Simulation summary

formula	space group	method	result
C10H10Cl2N2Si	P-1	r2SCAN+rVV10	average electron effective mass 3.70 mₑ
Sr3Au4Zn2In2	P-3m1	r²SCAN	λ_dip (reflectance) 460 nm; reflectance at the local minimum of the reflection spectrum 50 %
Pd₃Cd₂In₂	R3̄m	r²SCAN	ε2 at 0.5 eV excluding the intraband (Drude) term 61; ε2 at 0.75 eV excluding the intraband (Drude) term 56; ε2 at 1 eV excluding the intraband (Drude) term 49; ε2 at 1.25 eV excluding the intraband (Drude) term 29; ε2 at 1.5 eV excluding the intraband (Drude) term 16; ε2 at 2 eV excluding the intraband (Drude) term 5.5
SrSn₄	Imma	r²SCAN	ε2 at 0.5 eV excluding the intraband (Drude) term 123; ε2 at 0.75 eV excluding the intraband (Drude) term 92; ε2 at 1 eV excluding the intraband (Drude) term 56; ε2 at 1.25 eV excluding the intraband (Drude) term 44; ε2 at 1.5 eV excluding the intraband (Drude) term 32; ε2 at 2 eV excluding the intraband (Drude) term 22
K₂Cd₂Ge₂O₇	P3̄1m	r²SCAN	m* of holes parallel to the (001) plane 1.7 mₑ; hole eff. mass (c direction) 23 mₑ
Li₂ZnGeO₄	Pmn2₁	r²SCAN	electron effective mass for density of states calculations 0.40 mₑ; effective density of states for electrons at T = 300 K 6.3e+18 cm⁻³; energy offset of the second conduction band from the first 2.92 eV; effective mass of holes 4.6 mₑ; density of states effective mass of holes 7.1 mₑ; 300 K effective density of valence-band states NV 4.7e+20 cm⁻³
La3AgAu	Cmcm	r²SCAN	DOS at EF with SOC 0.86 per eV per atom
Cu₂P₈Se₃I₂	Pbcm	r²SCAN	r2SCAN band gap before spin-orbit correction 1.48 eV
Ta₄Pt₅Zn	P4/mmm	r²SCAN	electronic DOS at the Fermi energy 0.37 per eV per atom
Ba₃Ge₆O₉N₄	P3	r²SCAN	m* of holes parallel to the (001) plane 11 mₑ; hole eff. mass (c direction) 14 mₑ
Sc₁₂Co₅Sn	Immm	r²SCAN	E_f -0.28 eV/atom
ZrCuGa₂	P4/mmm	r²SCAN	electronic DOS at the Fermi energy 0.32 per eV per atom
ZnGaAlF6	P312	r²SCAN	zinc electric field gradient (Vzz) 2.49 ×10²¹ V/m²; EFG asymmetry parameter η at the Zn site 0.00; magnitude of CQ(Zn) 7.36 MHz; frequency of the uppermost Zn NQR line 2.21 MHz; gallium electric field gradient (Vzz) -1.15 ×10²¹ V/m²; EFG asymmetry parameter η at the Ga site 0.00
ordered NbSe₀.₅S₁.₅	R3̄m	r2SCAN+rVV10	shortest Nb–S bond length 2.48 Å; shortest Nb–Se bond length 2.60 Å
monoclinic CaC₂-III	-	r²SCAN	average electron effective mass 0.52 mₑ
Mg₃Pd	Pnma	r²SCAN	intensity reflection coefficient at 450 nm 79 %; intensity reflection coefficient at 550 nm 83 %; intensity reflection coefficient at 633 nm 83 %; intensity reflection coefficient at 650 nm 84 %